{"formula": "La3TlC", "sg": "Pm-3m", "xc": "r2SCAN", "Bader partial charge averaged over La sites [e]": 1.34, "Bader partial charge averaged over Tl sites [e]": -2.02, "Bader partial charge averaged over C sites [e]": -2.01}
{"formula": "Cu2PdTi2", "sg": "P4/nmm, #129", "xc": "r2SCAN", "Bader partial charge averaged over Ti sites [e]": 1.17, "Bader partial charge averaged over Pd sites [e]": -1.03, "Bader partial charge averaged over Cu sites [e]": -0.62}
{"formula": "AuPd2F11", "sg": "Ibam, #72", "xc": "r2SCAN+rVV10", "Bader partial charge averaged over Pd sites [e]": 1.90, "Bader partial charge averaged over Au sites [e]": 1.58, "Bader partial charge averaged over F sites [e]": -0.49}
{"formula": "C14 Laves phase Tc2Er", "xc": "r2SCAN", "Bader partial charge averaged over Er sites [e]": 1.45, "Bader partial charge averaged over Tc sites [e]": -0.73}
{"formula": "Ho3Ag4Sn4", "sg": "Immm", "xc": "r2SCAN", "Bader partial charge averaged over Ho sites [e]": 1.57, "Bader partial charge averaged over Ag sites [e]": -0.52, "Bader partial charge averaged over Sn sites [e]": -0.66}
{"formula": "UOSe", "sg": "P4/nmm", "xc": "r2SCAN", "Bader partial charge averaged over U sites [e]": 2.32, "Bader partial charge averaged over O sites [e]": -1.29, "Bader partial charge averaged over Se sites [e]": -1.03}
{"formula": "AuRh5Sc2B2", "sg": "P4/mbm, #127", "xc": "r2SCAN", "Bader partial charge averaged over Sc sites [e]": 1.67, "Bader partial charge averaged over Rh sites [e]": -0.53, "Bader partial charge averaged over Au sites [e]": -0.51, "Bader partial charge averaged over B sites [e]": -0.09}
{"formula": "MnLi3NaH6", "sg": "R-3m, #166", "xc": "r2SCAN", "Bader partial charge averaged over Na sites [e]": 0.86, "Bader partial charge averaged over Li sites [e]": 0.87, "Bader partial charge averaged over Mn sites [e]": 0.49, "Bader partial charge averaged over H sites [e]": -0.66}
{"formula": "SnFe4Ta", "sg": "F-43m, #216", "xc": "r2SCAN", "Bader partial charge averaged over Ta sites [e]": 0.89, "Bader partial charge averaged over Fe sites [e]": -0.20, "Bader partial charge averaged over Sn sites [e]": -0.08}
{"formula": "Ga4Ru3Ni", "sg": "Pmmm, #47", "xc": "r2SCAN", "Bader partial charge averaged over Ni sites [e]": -0.24, "Bader partial charge averaged over Ru sites [e]": -0.63, "Bader partial charge averaged over Ga sites [e]": 0.53}
{"formula": "Ag2PdY", "sg": "I4/mmm, #139", "xc": "r2SCAN", "Bader partial charge averaged over Y sites [e]": 1.70, "Bader partial charge averaged over Pd sites [e]": -0.90, "Bader partial charge averaged over Ag sites [e]": -0.40}
{"formula": "Zn2La", "sg": "Imma, #74", "xc": "r2SCAN", "Bader partial charge averaged over La sites [e]": 1.29, "Bader partial charge averaged over Zn sites [e]": -0.65}
{"formula": "Sc3CoGa2", "sg": "Pnma", "xc": "r2SCAN", "Bader partial charge averaged over Sc sites [e]": 1.44, "Bader partial charge averaged over Co sites [e]": -1.23, "Bader partial charge averaged over Ga sites [e]": -1.55}
{"formula": "K2Ni3F8", "sg": "C2/m", "xc": "r2SCAN+U", "Bader partial charge averaged over K sites [e]": 0.91, "Bader partial charge averaged over Ni sites [e]": 1.48, "Bader partial charge averaged over F sites [e]": -0.78}
{"formula": "C20H28Cl2CoN8O12", "sg": "P-1, #2", "xc": "r2SCAN+rVV10", "Bader partial charge averaged over Co sites [e]": 1.40, "Bader partial charge averaged over C sites [e]": 0.33, "Bader partial charge averaged over O sites [e]": -1.10, "Bader partial charge averaged over N sites [e]": -0.74, "Bader partial charge averaged over H sites [e]": 0.17, "Bader partial charge averaged over Cl sites [e]": 3.30}
{"formula": "Au2AgAl", "sg": "Imm2", "xc": "r2SCAN", "Bader partial charge averaged over Au sites [e]": -0.82, "Bader partial charge averaged over Ag sites [e]": -0.04, "Bader partial charge averaged over Al sites [e]": 1.69}
{"formula": "C16H8Fe3N2O9S2", "sg": "P-1, #2", "xc": "r2SCAN+rVV10", "Bader partial charge averaged over N sites [e]": -1.34, "Bader partial charge averaged over H sites [e]": 0.17, "Bader partial charge averaged over Fe sites [e]": 0.83, "Bader partial charge averaged over C sites [e]": 0.67, "Bader partial charge averaged over O sites [e]": -1.19, "Bader partial charge averaged over S sites [e]": -0.60}
{"formula": "HoPd2Si", "sg": "Pnma", "xc": "r2SCAN", "Bader partial charge averaged over Ho sites [e]": 1.67, "Bader partial charge averaged over Pd sites [e]": -0.87, "Bader partial charge averaged over Si sites [e]": 0.07}
{"formula": "Sc5Al2Bi", "sg": "I4/mcm", "xc": "r2SCAN", "Bader partial charge averaged over Sc sites [e]": 1.20, "Bader partial charge averaged over Al sites [e]": -2.02, "Bader partial charge averaged over Bi sites [e]": -1.98}
{"formula": "AlZn4La2Si3", "sg": "P-4m2, #115", "xc": "r2SCAN", "Bader partial charge averaged over La sites [e]": 1.46, "Bader partial charge averaged over Zn sites [e]": -0.31, "Bader partial charge averaged over Al sites [e]": 0.75, "Bader partial charge averaged over Si sites [e]": -0.81}
{"formula": "Al16Fe3Zr4", "sg": "P4/mmm, #123", "xc": "r2SCAN", "Bader partial charge averaged over Zr sites [e]": 1.10, "Bader partial charge averaged over Fe sites [e]": -3.77, "Bader partial charge averaged over Al sites [e]": 0.43}
{"formula": "Ba3V2N4", "sg": "Imma", "xc": "r2SCAN", "Bader partial charge averaged over Ba sites [e]": 0.95, "Bader partial charge averaged over V sites [e]": 1.72, "Bader partial charge averaged over N sites [e]": -1.57}
{"formula": "SnIrSr2N", "sg": "P4/mmm, #123", "xc": "r2SCAN", "Bader partial charge averaged over Sr sites [e]": 1.37, "Bader partial charge averaged over Ir sites [e]": -0.26, "Bader partial charge averaged over Sn sites [e]": -1.20, "Bader partial charge averaged over N sites [e]": -1.29}
{"formula": "CsH2", "sg": "C2/m, #12", "xc": "r2SCAN", "Bader partial charge averaged over Cs sites [e]": 0.78, "Bader partial charge averaged over H sites [e]": -0.39}
{"formula": "Na3P4", "sg": "R-3c, #167", "xc": "r2SCAN", "Bader partial charge averaged over Na sites [e]": 0.83, "Bader partial charge averaged over P sites [e]": -0.63}
{"formula": "Mg2Ag3Ga", "sg": "Cmmm", "xc": "r2SCAN", "Bader partial charge averaged over Mg sites [e]": 1.57, "Bader partial charge averaged over Ag sites [e]": -0.99, "Bader partial charge averaged over Ga sites [e]": -0.15}
{"formula": "PtCa3Ba", "sg": "Pmn2_1, #31", "xc": "r2SCAN+rVV10", "Bader partial charge averaged over Ba sites [e]": 0.80, "Bader partial charge averaged over Ca sites [e]": 0.73, "Bader partial charge averaged over Pt sites [e]": -2.98}
{"formula": "La2SeSF2", "sg": "P4mm, #99", "xc": "r2SCAN", "Bader partial charge averaged over La sites [e]": 2.07, "Bader partial charge averaged over Se sites [e]": -1.19, "Bader partial charge averaged over S sites [e]": -1.28, "Bader partial charge averaged over F sites [e]": -0.84}
{"formula": "Pd3Ni", "sg": "Cmcm, #63", "xc": "r2SCAN", "Bader partial charge averaged over Ni sites [e]": 0.35, "Bader partial charge averaged over Pd sites [e]": -0.12}
{"formula": "SrYGa4", "sg": "I-4m2", "xc": "r2SCAN", "Bader partial charge averaged over Sr sites [e]": 1.34, "Bader partial charge averaged over Y sites [e]": 1.66, "Bader partial charge averaged over Ga sites [e]": -0.75}
{"formula": "PaCoRbS3", "sg": "Cmcm, #63", "xc": "r2SCAN", "Bader partial charge averaged over Rb sites [e]": 0.83, "Bader partial charge averaged over Co sites [e]": 0.48, "Bader partial charge averaged over Pa sites [e]": 2.13, "Bader partial charge averaged over S sites [e]": -1.15}
{"formula": "Cr3AlC2", "sg": "P63/mmc", "xc": "r2SCAN", "Bader partial charge averaged over Cr sites [e]": 0.99, "Bader partial charge averaged over Al sites [e]": 0.06, "Bader partial charge averaged over C sites [e]": -1.51}